Computed values

Crystal & Symmetry & System & Method & Remark & Substitutional energy [eV] \\
\hline
orthorhombic Al3PAsSb & No. 20 & point defect Sn_Al (next to 2 P and 2 Sb), 1 of 12 replaced & DFT-PBEsol & - & 1.34 \\
CaLa2SnN & P2/m & P substituting for N, 1 in 6 & DFT (LDA) & doubtful: it includes the strain energy of another functional's geometry & 1.99 \\
triclinic copper lead fluoride CuPbF6 & No. 2 & point defect Ga_Cu, 1 of 4 replaced & DFT-HSE06 & - & -2.89 \\
TiTa6W & Pm-3 & Mo substituting for W, 1 in 4 & PET-OMat-S (machine-learned potential) & - & -0.02 \\
Sc3SnCN & P-3m1 & O substituting for N, 1 in 6 & DFT-r2SCAN & - & -2.18 \\
4H-germanium & - & point defect S_Ge (site 1 of 2), 1 of 32 replaced & DFT (LDA) & doubtful & 0.56 \\
monoclinic intermetallic Mg4LaZn8 & No. 12 & point defect Li_Mg, 1 of 8 replaced & DFT-PBEsol & - & -0.13 \\
SiSb4Te7 & P-3m1 & P substituting for Si, 1 in 4 & DFT-HSE06 & doubtful: it includes the strain energy of another functional's geometry & 0.81 \\
beta-zinc diphosphide & No. 14 & point defect Pb_Zn (site 1 of 2), 1 of 16 replaced & DFT-PBEsol & - & 2.70 \\
Ca2Zn3In & Cm & Ga substituting for In, 1 in 4 & DFT-r2SCAN & - & -0.08 \\
tetragonal Ti2V2GeSi & No. 99 & point defect Nb_V, 1 of 8 replaced & DFT-HSE06 & - & 0.43 \\
tetragonal ZrCo2BSi & No. 107 & point defect Pd_Co, 1 of 10 replaced & DFT-PBEsol & - & 0.55 \\
orthorhombic HgB4O7 (mercury tetraborate) & No. 31 & point defect Si_B (site 2 of 2), 1 of 16 replaced & optB86b-vdW & doubtful: it includes the strain energy of another functional's geometry & 0.17 \\
GeSiO4 & I-4 & Ga substituting for Ge, 1 in 5 & DFT-r2SCAN & - & 2.39 \\
hexagonal tungsten molybdenum selenide W3MoSe8 & No. 187 & point defect S_Se (site 4 of 4), 1 of 24 replaced & rMS-RPBEl & doubtful: it includes the strain energy of another functional's geometry & -0.32 \\
hexagonal NbSe2 (niobium(IV) selenide) & No. 194 & point defect In_Nb (site 2 of 2), 1 of 12 replaced & r2SCAN+D3(BJ) & - & 3.11 \\
tetragonal Ge6Si3C & No. 119 & point defect Sn_C, 1 of 5 replaced & DFT-PBEsol & - & -3.07 \\
B8 aluminum arsenide & - & substitutional bromine impurity at the arsenic site, 1 of 24 replaced & DFT-HSE06 & - & -0.47 \\
triclinic SnGe4Si & No. 1 & point defect As_Sn (next to 2 Ge and 2 Si), 1 of 4 replaced & DFT (LDA) & doubtful: it includes the strain energy of another functional's geometry & 0.31 \\
monoclinic NaVO2F2 & No. 4 & point defect Ta_V, 1 of 4 replaced & MS-B86bl & doubtful: it includes the strain energy of another functional's geometry & -1.78 \\
tetragonal Hf3CN2 & No. 123 & point defect Pb_Hf (next to 2 C and 4 N), 1 of 24 replaced & rMS-RPBEl & doubtful: it includes the strain energy of another functional's geometry & 7.82 \\
tetragonal nickel gallium arsenide Ni5GaAs & No. 123 & point defect Si_As, 1 of 4 replaced & r2SCAN+rVV10 & - & -0.27 \\
In2Se & P63/mmc & Cd substituting for In, 1 in 16 & optB88-vdW & doubtful: it includes the strain energy of another functional's geometry & -0.08 \\
cubic chromium carbide Cr23C6 & No. 225 & point defect Au_Cr (4-fold site), 1 of 23 replaced & mBEEF & - & 0.39 \\